Calculated properties

GGA-PBEsol run on Ba2MoO4 (#139) finished: volume = 15.1 Å³/atom
HSE run on Sr2ScBiO6 (#148) finished: volume = 13.8 Å³/atom